Computed values

Crystal & Symmetry & Theory & Frequency of the lowest Γ-point optical mode (negative values denote imaginary frequencies) [cm⁻¹] \\
\hline
CuZnInSe3 & Cm & MACE-MPA-0 (machine-learned potential) & 43.81 \\
Ga₂Al₅P₇ & R3m & PET-OMat-S (machine-learned potential) & 50.92 \\
WMoCo & P3m1 & MACE-MPA-0 (machine-learned potential) & 28.82 \\
Pb₂Hg₂STe₃ & C2/m & MACE-MPA-0 (machine-learned potential) & -47.21 \\